We ran r2SCAN+rVV10 on the reaction BH2* → BH* + H* (decomposition of an adsorbed fragment; the group's H moves to a surface Si atom that is three or more bonds from its site, and its B atom bonds to a surface Si atom that is two bonds from its site) at the two atoms of one dimer (Si-BH2 and Si-H) on otherwise pristine Si(001)-2×1 surface except for one P atom located just underneath the site (2.36 nm² surface cell) (remark: the surface rearranged as it relaxed) and found that its zero-point vibrational energy (ZPVE) correction to the reaction energy is -0.03 eV.

We ran HSE06 on r2SCAN geometries on an H atom (of a hydroxyl; nearest O at 0.989 and 1.92 Å; its O has Ga at 1.95 Å (which has 4 O), In at 2.40 Å (6 O), In at 2.58 Å (6 O)) at interstitial H (charge -1; as a hydroxyl; nearest metals Ga at 2.4 Å, In at 2.8 Å, In at 3.0 Å, In at 3.1 Å and In at 3.1 Å) in a-InGaZnO (In:Ga:Zn = 10:1:1) (remark: such values missed their lab check, which had only other elements; a learned potential made the glass; metals trap two of the electrons, and in HSE06 such forms are almost never as stable as charge +1; includes a lasting rearrangement of the glass) and found that its ²H quadrupole coupling C_Q (eQV_zz/h) is 0.230 MHz and its asymmetry ηQ of the quadrupole coupling tensor is 0.10.